Q: What does DFT-HSE06 give for the (010) surface plane of SrCuInSe₃ (strontium copper indium selenide) (P2₁/m) (4.0 Å thin film)?
A: The electron affinity is 3.2 eV.

Q: What does DFT-HSE06 give for the Mg_Co defect in delafossite PtCoO₂ (substitution level 1/7)?
A: The density of states within about 0.4 eV of the Fermi energy is 0.090 states/eV per atom.

Task: estimate the DFT-PBEsol result for the I_Se defect (site 2 of 2) in ordered PbSe₀.₅Te₀.₅ (P2/m) (substitution level 1/6).
Answer: calculated gap between the highest occupied and lowest unoccupied levels 0.000 eV

Task: estimate the DFT-r2SCAN result for Ti₂GaGe₃ (titanium gallium germanide) (Amm2).
Answer: volume 16 Å³ per atom

Q: What does r²SCAN+rVV10 give for the Au_Pd⁰ defect in CrPd₂Au intermetallic (P4/mmm) (periodic cell with 32 atoms)?
A: The density of states within about 0.4 eV of the Fermi energy is 0.803 states/eV per atom, the spin polarization near the Fermi level is 62.73 %, the net spin magnetic moment per cell is 29.36 μ_B and the maximum site-projected spin moment is 3.615 μ_B.

Task: estimate the OFR2 result for the v_Rh⁰ defect in Ir₂RhAl₃ intermetallic (P4/mmm) (periodic cell with 24 atoms).
Answer: density of states within about 0.4 eV of the Fermi energy 0.245 states/eV per atom

Q: What does DFT-HSE06 give for In₇Ag intermetallic (P6̄m2)?
A: The density of states within about 0.4 eV of the Fermi energy is 0.377 states/eV per atom.

Task: estimate the PBEsol+DMFT result for the (110) surface plane of Pt₄NiAu intermetallic (P4/mmm) (7.8 Å thin film).
Answer: largest screened d-shell local moment in the paramagnetic phase 0.542 μ_B, maximum equal-time d-shell moment 1.083 μ_B and quasiparticle mass renormalization 1.393

Task: estimate the HSEsol result for an ordered Mg₀.₅Zn₀.₅O(001) slab (I4₁/amd) (8.5 Å thin film).
Answer: valence band maximum below the vacuum level 5.5 eV

Task: estimate the vdW-DF3-opt1 result for the (010) surface of NbRu2NiAl2 (Amm2) (8.4 Å film).
Answer: WF 4.8 eV

Task: estimate the TM result for the (100) surface plane of BaAgGaGe₂ (barium silver gallium germanide) (I4̄m2) (4.6 Å thin film).
Answer: WF 3.3 eV

Q: What does MACE-MPA-0 (machine-learned potential) give for Cu2Au2In5Sn3 (Fmm2)?
A: The E_form is -0.1 eV atom⁻¹.

Q: What does DFT-r2SCAN give for an ordered Cs₀.₂₅Rb₀.₇₅Au(112̄0) slab (R3̄m) (11.5 Å thin film)?
A: The surface energy per unit area is 0.2 J/m^2.

Task: estimate the DFT-r2SCAN result for the (112̄0) surface plane of Co₂PtNiCu₄ intermetallic (P3m1) (3.8 Å thin film).
Answer: WF 4.6 eV

Q: What does DFT (LDA) give for Sc₃Pd₂Zn intermetallic (P4/mmm) (remark: doubtful: it includes the strain energy of another functional's geometry)?
A: The E_form is -0.7 eV atom⁻¹.

Q: What does BEEF-vdW give for the Li_Cr defect in L12 CrPt₃ (substitution level 1/8) (remark: doubtful: it includes the strain energy of another functional's geometry)?
A: The substitution energy is -0.6 eV.

Task: estimate the DFT-PBEsol result for the Cd_Hg defect in ordered Hg₀.₂₅Zn₀.₇₅S (P4̄3m) (substitution level 1/4).
Answer: substitution energy -0.9 eV

Task: estimate the DFT-PBEsol result for Sc₄ZrPd₅ intermetallic (P4/mmm).
Answer: volume 18 Å³ per atom

Q: What does DFT-HSE06 give for the (001) surface plane of Mg₅Rh₆Cu intermetallic (Immm) (19.4 Å thin film) (remark: doubtful: it includes the strain energy of another functional's geometry)?
A: The surface energy per unit area is 1.8 J/m^2.

Task: estimate the SevenNet-l3i5 (machine-learned potential) result for ordered TiIn₀.₅Ga₀.₅ (P4/mmm).
Answer: E_form -0.3 eV atom⁻¹

Q: What does r²SCAN+D4 give for an ordered CdS₀.₂Te₀.₈(010) slab (Cm) (4.5 Å thin film) (remark: doubtful: it includes the strain energy of another functional's geometry)?
A: The surface energy per unit area is 0.3 J/m^2.

Q: What does HISS+SOC give for the (112̄0) surface plane of NiAuSnSb (nickel gold tin antimonide) (P3m1) (8.2 Å thin film)?
A: The WF is 4.8 eV.

Task: estimate the r²SCAN+SOC result for the Cu_Ta defect in α-Ta₂C (substitution level 1/18).
Answer: density of states within about 0.4 eV of the Fermi energy 0.262 states/eV per atom

Q: What does r²SCAN+D3(BJ) give for the v_Te⁰ defect in Mg₂TeO₅ (C2/c) (periodic cell with 48 atoms)?
A: The net spin magnetic moment per cell is 6 μ_B and the maximum site-projected spin moment is 1.170 μ_B.

Q: What does DFT-HSE06 give for the v_Sb⁰ defect (site 2 of 4) in ordered Ga₀.₇₅Al₀.₂₅Sb (Pm) (32 atoms per supercell, pure elements as reference) (remark: doubtful: it includes the strain energy of another functional's geometry)?
A: The defect formation enthalpy ΔHf is 3.4 eV.

Task: estimate the SOGGA11 result for Nb substituting for V (site 2 of 2) in V3Mo8 (C2/m) (1 in 9) (remark: doubtful: it includes the strain energy of another functional's geometry).
Answer: substitution energy 0.1 eV

Q: What does HSE06+D3 give for SnPt₂S₂Se₄ (C2/m)?
A: The unit-cell parameter a is 13.12 Å, the lattice constant b is 3.688 Å, the unit-cell parameter c is 8.450 Å, the D_calc is 7.391 g/cc, the mean nearest-neighbour (NN) spacing is 2.450 Å and the lattice angle β of the conventional cell is 102.5 °.

Q: What does PET-OMat-S (machine-learned potential) give for Y₂HfP₃ (yttrium hafnium phosphide) (C2/m)?
A: The volume is 21 Å³ per atom.

Task: estimate the MACE-MPA-0 (machine-learned potential) result for the Bi_Si defect (9-fold site) in Ta₅Si₃ (tantalum silicide) (Fmmm) (substitution level 1/12).
Answer: substitution energy 4.6 eV

Q: What does r²SCAN+D3(BJ)-ATM give for the Br_O defect (site 2 of 5) in Li₄MoO₅ (lithium molybdenum oxide) (P1̄) (substitution level 1/20)?
A: The net spin magnetic moment per cell is 1 μ_B.

Q: What does DFT-r2SCAN give for Sn substituting for Si (5-fold site) in BaPdSi3 (I4mm) (1 in 15)?
A: The density of states within about 0.4 eV of the Fermi energy is 0.325 states/eV per atom.

Task: estimate the vdW-DF2 result for Ba₄Ni intermetallic (Fdd2).
Answer: density of states within about 0.4 eV of the Fermi energy 1.018 states/eV per atom